Simulation summary

Compound, Symmetry, Case, Functional, Remark, Result, experimental value
ZrO2, P42/nmc, "(100) surface, 8.9 Å film", MACE-MPA-0 (machine-learned potential), -, surface energy per unit area 1.26 J/m², "ZrO2 (tetragonal, P42/nmc): mean surface energy = 0.9 J/m² (nanostructure, surface enthalpy, nanocrystalline samples, area from XRD crystallite size, oxide melt solution calorimetry)"
In3GaAlP2As3, Cm, -, PET-OMAD-S (machine-learned potential), -, compression modulus 62 GPa, -
(010) marcasite CrSb2 surface, -, d_slab = 13.5 Å, PBEsol, -, mean density of states in a window of roughly ±0.2 eV centred on EF 0.769 states/eV per atom; spin polarization near EF 11.47 %; max. atomic spin moment ms 3.296 μB, -
SnHfSSe3, #156, "neutral missing Hf atom (VHf), 24 atoms per supercell", r²SCAN+D3(BJ), "doubtful: the moment doesn't fit the electron count, so bands are partly filled on this k-mesh", net spin magnetic moment per cell 0.555 μB; max. atomic spin moment ms 0.124 μB, -